DFT results

compound & symmetry & case & theory & remark & ²⁹Si a_iso [MHz] & anisotropic part b of the silicon-29 hyperfine interaction (where A∥ = a + 2b) [MHz] \\
\hline
4H-SiC & - & Ti–P defect pair (Ti_Si–P_C), 4H polytype, charge 0, spin 1/2, on the quasi-cubic site of C and the quasi-cubic site of Si, about Cs symmetry, nucleus: Si with 4 C at 1.83 to 1.90 Å, 3.23 Å from the atom with the most spin, mean of 2 alike & r2SCAN on HSE06 geometries & not fully relaxed; the isotropic part lacks core polarization & -17.9 & -1.06 \\
diamond cubic Si & Fd-3m & O–Te defect pair (O_i–Te_Si), charge +1, spin 1/2, about Cs symmetry, nucleus: Si with 4 Si at 2.35 to 2.36 Å, 5.75 Å from the atom with the most spin, mean of 2 alike, the lower in isotropic coupling's size of 2 such & PBEsol on HSE06 geometries & probably depends on the cell's size; the isotropic part lacks core polarization & -18.7 & -0.41 \\